According to r²SCAN, SrPdAuAs2 (100) in P4/nmm, #129 (6.7 Å thin film) has a workfunction of 4.3 eV.
According to GGA-PBEsol, Hf2RuSi2 (100) in P4/mbm, #127 (9.4 Å thin film) has a workfunction of 4.2 eV.
At the DFT-LDA level, a (10-10)-oriented film of Ta2Co3Sn (thickness: approx. 13 Å, indexing: ordered cell) shows a workfunction of 4.2 eV.
According to DFT-LDA, a (001)-oriented film of Zn3In (roughly 8 Å in thickness, outermost In sites occupied by Al) has a workfunction of 4.3 eV.
At the GGA-PBEsol level, Ti2V3Si4 (010) in P2_1/c, #14 (6.4 Å thin film) shows a workfunction of 3.9 eV.
According to optB88-vdW, a (110)-oriented film of BaZn (roughly 11 Å in thickness, outermost Ba sites occupied by La) has a workfunction of 2.7 eV.
At the r²SCAN level, Sr3Mg2Al4 (010) in C2/m, #12 (9.6 Å thin film) shows a workfunction of 3.3 eV.
At the r²SCAN level, Ti4VPd3 (110) in P4/mmm, #123 (8.1 Å thin film) shows a workfunction of 4.2 eV.
According to r²SCAN, La2NiAl4Ge2 (101) in I4/mmm, #139 (12.4 Å thin film) has a workfunction of 3.4 eV.
According to DFT-LDA, rock-salt gallium(II) telluride (110) in Fm-3m, #225 (8.2 Å thin film) (remark: doubtful) has a workfunction of 4.9 eV.
According to HSE12s, VHfNbC3 (11-20) in P3m1, #156 (4.7 Å thin film) has a workfunction of 3.9 eV.
At the r2SCAN+SOC level, the (010) face of ZrGe (zirconium monogermanide) in Cmcm, #63 (10.1 Å thin film) shows a workfunction of 3.4 eV.